r2SCAN, from the Fermi surface predicts that orthorhombic ZrNb<sub>2</sub>C<sub>2</sub> (Immm, orthorhombic) has an average plasma frequency of 4.06 eV.
r²SCAN gives a (011)-oriented surface of orthorhombic Nb<sub>2</sub>Sb<sub>24</sub>O<sub>41</sub> (P222, orthorhombic) (remark: perhaps lowered by a distortion) a surface energy σ of 0.37 J m-2.
optB86b-vdW predicts that orthorhombic LaPdCd<sub>2</sub> (Cmcm, orthorhombic) has a ΔH<sub>f</sub> of -0.60 eV atom⁻¹.
r²SCAN gives Zr2CN (R-3m) a ΔH<sub>f</sub> of -1.50 eV atom⁻¹.
DD-r2SCANH with spin-orbit coupling predicts that tetragonal ThZnAsN (P4/nmm, tetragonal) has a calculated electronic band gap of 0.96 eV.
G0W0 from r2SCAN (with r2SCAN's spin-orbit coupling added) gives AgZnGaTe3 (Cm) a calculated direct QP gap (G₀W₀+SOC) of 1.00 eV and a lowest direct bandgap relative to the fundamental bandgap (one-shot GW with spin-orbit interaction) of 0.00 eV.
Boltzmann equation in the hybrid HSE06 gives tetragonal CaCuF<sub>4</sub> (I4/mcm, tetragonal) an off-diagonal share of the lattice thermal conductivity at 300 K in an HSE06 BTE calculation of 11.53 % and a mean relative phonon linewidth at 300 K (HSE06) of 3.3 %.
r²SCAN predicts that V4GaGeC2 (P-6m2) has a ΔH<sub>f</sub> of -0.56 eV atom⁻¹.
r²SCAN gives hexagonal LaGaBi<sub>2</sub> (P6/mmm, hexagonal) a shear modulus G of 32 GPa and an E-modulus of 81 GPa.
DD-r2SCANH with spin-orbit coupling gives cubic ZnAl<sub>2</sub>S<sub>4</sub> (Fd-3m, cubic) a smallest vertical gap relative to the band gap E<sub>g</sub>, both from DD-r2SCANH of 0.00 eV.
AMSET without the carriers' screening of phonons (r2SCAN's bands fitted to HSE06's, with spin-orbit coupling) gives monoclinic Mg<sub>3</sub>Se<sub>2</sub>S (Cc, monoclinic) a μ<sub>n</sub> at 900 K from AMSET of 31 cm² V⁻¹ s⁻¹, an AMSET-calculated power factor (PF) at 900 K, maximised over electron concentration of 4.3 μW/(cm K²), a S (AMSET, n<sub>e</sub> = 10¹⁹ cm⁻³, T = 900 K) of -257 uV/K, a maximum n-type thermoelectric figure of merit at 900 K for an assumed κ<sub>L</sub> of 0.27, an electron mobility μ<sub>e</sub> at 900 K along the second-highest-mobility axis (AMSET) of 30 cm² V⁻¹ s⁻¹ and a 1/τ<sub>POP</sub> (electrons, pure crystal, 900 K) of 220.3 per ps.
r²SCAN predicts that a (12-38)-oriented surface of rhombohedral Mn<sub>2</sub>Fe<sub>5</sub>Al (R-3m, rhombohedral) has a workfunction of 4.06 eV.
r2SCAN, averaged at 300 K, over all directions predicts that cubic RuAs<sub>12</sub>O<sub>20</sub> (I23, cubic) has a direction-averaged hole mass of 3.50 mₑ.
HSE06 gives Ga2GeO5 (Pnnm) (temperature: 300) a κ<sub>ph</sub> at 300 K along the most thermally conductive direction, from the BTE at the HSE06 level of 5.41 W/m-K, a κ<sub>L</sub>,avg (300 K, isotopically pure, BTE, HSE06) of 4.33 W/m-K, a 4-phonon scattering normalised by total scattering for heat-transporting modes at 300 K (phonon Boltzmann equation, HSE06 hybrid DFT) of 12.9 %, a phonon MFP at 50% of cumulative κ<sub>L</sub> at 300 K from the HSE06 Boltzmann transport equation of 35.8 nm, a lattice thermal conductivity along the a axis at 300 K from the Boltzmann transport equation with HSE06 of 3.13 W/m-K and a κ<sub>L</sub> along b at 300 K (BTE, HSE06) of 4.33 W/m-K.
PBEsol, harmonic predicts that tetragonal Rh<sub>4</sub>Zn<sub>3</sub>Ge (P4/mmm, tetragonal) (element: Zn) has a 1D u<sub>rms</sub> (Zn, 298 K, PBEsol) of 0.069 Å.
r²SCAN gives a (10-10)-oriented surface of hexagonal CsMnH<sub>3</sub> (P6<sub>3</sub>/mmc, hexagonal) a surface energy σ of 0.20 J m-2.
r2SCAN+DMFT at 600 K with J = 1.6 eV and a fixed double counting, paramagnetic, with an assumed rate for phonons gives rhombohedral YTi<sub>2</sub>Fe<sub>9</sub> (R-3m, rhombohedral) (j: 1.6, double counting: fixed, bands: r2scan, kelvin: 600) a DMFT-calculated dc resistivity in the PM phase at 600 K of 147 μΩ cm and a paramagnetic-state thermoelectric power at 600 K from dynamical mean-field theory of -2 uV/K.
r2SCAN, Reuss's bound at 300 K gives trigonal Cd<sub>2</sub>MnTe<sub>3</sub> (P3m1, trigonal) a bulk modulus (Reuss bound) at 300 K calculated with r²SCAN of 39.5 GPa.
phonons at Γ and the response to a field (r2SCAN+rVV10) gives rhombohedral ZrSnO<sub>3</sub> (R-3, rhombohedral) an ε<sub>s</sub> (AMSET input) of 15.7 and an effective polar optical phonon energy of 71 meV.
r²SCAN gives trigonal Sc<sub>6</sub>Ru<sub>5</sub>Ag (P-3m1, trigonal) a calculated density of 7.30 g/cm3, an energy relative to competing phases of 12 meV/atom, an atomization energy per atom of 5.43 eV atom⁻¹ and a N(E<sub>F</sub>) of 0.50 per eV per atom.
r2SCAN+U gives Ca2FePtO6 (P21/c) a site magnetic moment (max.) of 3.89 Bohr magnetons, a magnetization of 0.00 T, an absolute spin polarisation at the Fermi level of 0.00 % and an energy advantage of parallel spin alignment over the best alternative arrangement of -15 meV per magnetic atom.
TASK predicts that rhombohedral Mg<sub>3</sub>Al<sub>2</sub>Se<sub>6</sub> (R3, rhombohedral) has a calculated electronic band gap of 4.07 eV.
r2SCAN+rVV10 gives orthorhombic Mg<sub>2</sub>CdTe<sub>3</sub> (Imm2, orthorhombic) (temperature: 300) a highest principal lattice thermal conductivity (LTC) at 300 K from an r2SCAN phonon BTE calculation of 6.17 W/m-K, an isotopically pure average lattice thermal conductivity at 300 K (r2SCAN, BTE) of 5.52 W/m-K, a four-phonon contribution to the total scattering rate of heat-carrying phonons at 300 K (BTE, r2SCAN) of 20.0 %, a phonon mean free path at 50% cumulative lattice thermal conductivity at 300 K (BTE, r2SCAN) of 143.1 nm, a r2SCAN phonon thermal conductivity in the a direction at 300 K from Boltzmann transport theory of 6.17 W/m-K and a κ<sub>lat</sub>,b (300 K, BTE, r2SCAN) of 4.99 W/m-K.
r2SCAN+rVV10 gives the (0001) surface of HgSb2 (P-3m1) a workfunction of 4.20 eV.